First-principles data

Calculations on AbbA BccB → AbbA CaaC sliding of GaSe-type In$_2$SeTe (Te-In-In-Se from the bottom) on GaSe-type In$_2$SeTe (Se-In-In-Te from the bottom) (sites labeled bottom to top, uppercase for anions and lowercase for cations) with optB86b-vdW (remark: not checked against measurements; sensitive to the choice of valence shells) yield a γ$_{DW}$ (shear, Frenkel-Kontorova) of 0.643 eV/nm, a line energy of a tensile domain wall in the Frenkel-Kontorova model of 1.058 eV/nm and a tensile domain-wall width w from the Frenkel-Kontorova (FK) model of 5.38 nm.
With PBE0-D3(BJ)/SMD//B3LYP-D4, we obtain for the aqueous cleavage of the Sn-O bond of Sn(CH3)2(OH)-OSn(OH)2CH3 (a cluster model of a tin-oxo resist) by HF with H3O⁺ (extra explicit H2O: 3, etchant: 1 mol/L, preassociated, pathway: metal binds incoming ligand first) (remark: this method missed its lab check; a lower path may exist; the metal has fewer neighbors than in many solids, so may react far more easily than its film; the metal may hold too few waters; ωB97M-V's barriers on metals are below measured ones; forms with a further bridge, which can be much lower, were left out) an activation free energy at 25 °C (largest rise from the reactants or any earlier minimum) of 43.4 kJ mol⁻¹ and a base-10 logarithm of the per-bond Eyring rate in s⁻¹ at 25 °C and a pre-associated etchant concentration of 1 mol L⁻¹ of 5.2.